Pb3Sn3S2Se4 (P-3m1) (+0.75% uniaxial strain along [1-100]) was studied in SG4, where its theoretical E_gap equals 0.0 eV.
Ta3WN4 (No. 187) was studied in rev-vdW-DF2, where its DOS within ~0.2 eV of E_F equals 0.305 states/eV per atom.
Within r2SCAN meta-GGA, LaNiGe (No. 109) (on the lattice of LaIrGe) is found to have a DOS within ~0.2 eV of E_F of 0.811 states/eV per atom, a direction-averaged Drude plasma frequency of 2.680 eV, a bare in-plane plasma frequency ω_p,ab of 2.902 eV, an intraband plasma energy for polarisation parallel to the c axis of 2.167 eV, a ρ_0λ averaged over transport directions of 19.33 10⁻¹⁶ Ω m² and a resistivity–mean free path product in the basal plane of 15.69 10⁻¹⁶ Ω m².
ScNbCo4 (F-43m) (-1% biaxial strain in the (110) plane) was studied in PET-OMat-S (machine-learned potential), where its volume per atom equals 13 A^3/atom.
ditungsten nitride (W2N) (No. 194) (-0.8% biaxial strain in the (0001) plane) was studied in OFR2, where its DOS within ~0.2 eV of E_F equals 0.582 states/eV per atom, its strain energy E_s equals 3.822 meV/atom and its average in-plane stress (σ_xx + σ_yy)/2 (tensile > 0) equals -6.122 GPa.
Within MS-B86bl, Ag2BrI (P42cm) (remark: doubtful: it includes the strain energy of another functional's geometry) is found to have a ΔE_f of -0.2 eV atom⁻¹.
Within DFT (PBEsol), CaPbSSe (No. 160) (remark: without LO-TO splitting) is found to have a highest-frequency Γ mode without LO–TO splitting of 215 1/cm.
Within r2SCAN meta-GGA, MgYScHfO6 (No. 146) (-2.4% biaxial strain in the (0001) plane) is found to have a volume per atom of 12 A^3/atom.